{"compound": "LiIn4Cl5", "space_group": "I4/m", "method": "r²SCAN+rVV10 shifted to the HSE06 gap", "refractive index at long wavelengths": 2.36, "electronic permittivity": 5.55, "refractive index at 589 nm": 2.59, "birefringence at long wavelengths": 0.045, "birefringence at 589 nm": 0.037, "onset of direct absorption at 1 per μm [eV]": 2.46}
{"compound": "C7H6N2O3", "space_group": "P2_1/c, No. 14", "method": "r²SCAN+rVV10", "mean Bader basin volume (C) [Å³]": 9.8, "mean Bader basin volume (H) [Å³]": 5.3, "mean Bader basin volume (O) [Å³]": 16.6, "mean Bader basin volume (N) [Å³]": 10.6}
{"compound": "CaLaMgAl2Si3O12(OH)", "space_group": "P21/m", "method": "r2SCAN meta-GGA", "mean Bader basin volume (O) [Å³]": 14.0}
{"compound": "Al2CuTi3C", "space_group": "Fd-3m, No. 227", "method": "r2SCAN meta-GGA", "mean Bader basin volume (Ti) [Å³]": 10.6, "mean Bader basin volume (Cu) [Å³]": 23.8, "mean Bader basin volume (Al) [Å³]": 12.6, "mean Bader basin volume (C) [Å³]": 14.0}